DFT results

Within DFT (r2SCAN), monoclinic Ca₈RuIn₂ in C2/m is found to have a closest Ca–Ru contact distance of 2.87 Å and a closest Ca–In contact distance of 3.23 Å.
cubic MgCuAuIn in F4̄3m was studied in DFT (r2SCAN), where its closest Cu–In contact distance equals 2.82 Å, its closest Mg–Au contact distance equals 2.82 Å and its closest Mg–Cu contact distance equals 2.82 Å.
tetragonal SrPdSnGe₂ in I4mm was studied in DFT (r2SCAN), where its closest Pd–Ge contact distance equals 2.53 Å, its closest Pd–Sn contact distance equals 2.65 Å and its closest Sr–Sn contact distance equals 3.46 Å.
triclinic PtTeCl₂ in P1̄ was studied in r²SCAN+rVV10, where its closest Pt–Cl contact distance equals 2.43 Å and its closest Te–Cl contact distance equals 2.50 Å.
orthorhombic La₂MgAl in Imm2 was studied in DFT (r2SCAN), where its closest Mg–Al contact distance equals 2.81 Å, its closest La–Al contact distance equals 3.35 Å and its closest La–Mg contact distance equals 3.38 Å.
trigonal Y₂Pt₆Ge in P3̄m1 was studied in DFT (r2SCAN), where its closest Pt–Ge contact distance equals 2.47 Å and its closest Y–Pt contact distance equals 2.95 Å.
Within r²SCAN+rVV10, monoclinic Rb₃TlBi₂Se₆ in C2/m is found to have a closest Tl–Se contact distance of 2.89 Å, a closest Bi–Se contact distance of 2.96 Å and a closest Rb–Se contact distance of 3.39 Å.
Sr2RhAs in P21/m was studied in r²SCAN+rVV10, where its closest Rh–As contact distance equals 2.47 Å and its closest Sr–Rh contact distance equals 2.91 Å.
Within r²SCAN+U, tetragonal TlAc₂CoO₆ in P4mm is found to have a closest Co–O contact distance of 1.79 Å, a closest Tl–O contact distance of 2.14 Å and a closest Ac–O contact distance of 2.50 Å.
NaCu2H3S2O10 in C2/m was studied in r²SCAN+U, where its closest H–O contact distance equals 0.99 Å, its closest S–O contact distance equals 1.45 Å, its closest Cu–O contact distance equals 1.95 Å and its closest Na–O contact distance equals 2.58 Å.
orthorhombic Al₈SiO₁₄ in Pmc2₁ was studied in DFT (r2SCAN), where its closest Si–O contact distance equals 1.60 Å and its closest Al–O contact distance equals 1.68 Å.
Within r²SCAN+U, monoclinic Mg₂V₃O₈ in C2/m is found to have a closest V–O contact distance of 1.84 Å and a closest Mg–O contact distance of 2.05 Å.
Within r²SCAN+rVV10, triclinic C₃H₁₀Cl₅Hg₂N in P1̄ is found to have a closest N–H contact distance of 1.03 Å, a closest H–C contact distance of 1.09 Å and a closest Hg–Cl contact distance of 2.34 Å.
Within DFT (r2SCAN), monoclinic Mg₃Pd₆Al in P2₁/m is found to have a closest Pd–Al contact distance of 2.49 Å, a closest Mg–Pd contact distance of 2.59 Å and a nearest-neighbour Pd–Pd distance of 2.72 Å.
monoclinic Y₅ScSe₆ in C2/m was studied in DFT (r2SCAN), where its closest Sc–Se contact distance equals 2.78 Å and its closest Y–Se contact distance equals 2.86 Å.
Within DFT (r2SCAN), monoclinic Zr₄AsSe₅ in C2/m is found to have a closest Zr–As contact distance of 2.66 Å and a closest Zr–Se contact distance of 2.67 Å.
Within DFT (r2SCAN), ScMg3Ag4 in P4/mmm is found to have a closest Mg–Ag contact distance of 2.88 Å and a closest Sc–Ag contact distance of 2.90 Å.
Within DFT (r2SCAN), cubic NiRhZnSn in F4̄3m is found to have a closest Ni–Sn contact distance of 2.65 Å, a closest Ni–Zn contact distance of 2.65 Å and a closest Rh–Zn contact distance of 2.65 Å.
cubic VFeBeAl in F4̄3m was studied in DFT (r2SCAN), where its closest Fe–Al contact distance equals 2.43 Å, its closest V–Be contact distance equals 2.43 Å and its closest V–Fe contact distance equals 2.43 Å.
Within DFT (r2SCAN), WMoRh4 in C2/m is found to have a closest Mo–Rh contact distance of 2.71 Å and a closest W–Rh contact distance of 2.71 Å.
trigonal Sc₂Au₃In in P3̄m1 was studied in DFT (r2SCAN), where its closest Sc–Au contact distance equals 2.81 Å and its closest Au–In contact distance equals 2.92 Å.
Within DFT (r2SCAN), trigonal MgAg₇Al₄ in P3̄m1 is found to have a closest Ag–Al contact distance of 2.70 Å and a closest Mg–Ag contact distance of 2.75 Å.
NaYbFeO3 in C2/m was studied in r²SCAN+U, where its closest Fe–O contact distance equals 2.02 Å, its closest Yb–O contact distance equals 2.22 Å and its closest Na–O contact distance equals 2.37 Å.
Tl3Sr2NpS6 in C2/m was studied in r²SCAN+rVV10, where its closest Np–S contact distance equals 2.60 Å, its closest Sr–S contact distance equals 2.97 Å and its closest Tl–S contact distance equals 3.09 Å.
Within r²SCAN+U, monoclinic Sr₂Fe(CO₃)F₅ in P2₁/c is found to have a closest C–O contact distance of 1.28 Å, a closest Fe–F contact distance of 1.91 Å and a closest Sr–F contact distance of 2.43 Å.
Within DFT (r2SCAN), BaMgZnGe2 in I-4m2 is found to have a nearest-neighbour Ge–Ge distance of 2.61 Å, a closest Mg–Ge contact distance of 2.71 Å, a closest Zn–Ge contact distance of 2.71 Å and a closest Ba–Ge contact distance of 3.49 Å.
orthorhombic CsYCdS₃ in Cmcm was studied in r²SCAN+rVV10, where its closest Cd–S contact distance equals 2.47 Å, its closest Y–S contact distance equals 2.78 Å and its closest Cs–S contact distance equals 3.49 Å.
Within DFT (r2SCAN), orthorhombic Zr₄MnBi in Pnma is found to have a closest Zr–Mn contact distance of 2.67 Å and a closest Zr–Bi contact distance of 3.02 Å.
hexagonal LaWGe₃ in P6₃/mmc was studied in DFT (r2SCAN), where its nearest-neighbour Ge–Ge distance equals 2.55 Å, its closest W–Ge contact distance equals 2.60 Å and its closest La–Ge contact distance equals 3.17 Å.
hexagonal HfZnAl in P6₃/mmc was studied in DFT (r2SCAN), where its closest Zn–Al contact distance equals 2.49 Å and its closest Hf–Zn contact distance equals 2.95 Å.
trigonal TlErCdCl₆ in P3̄1c was studied in r²SCAN+rVV10, where its closest Er–Cl contact distance equals 2.61 Å, its closest Cd–Cl contact distance equals 2.63 Å and its closest Tl–Cl contact distance equals 3.16 Å.
Within DFT (r2SCAN), triclinic Ba₃Si₂B₆O₁₆ in P1̄ is found to have a closest B–O contact distance of 1.33 Å, a closest Si–O contact distance of 1.62 Å and a closest Ba–O contact distance of 2.68 Å.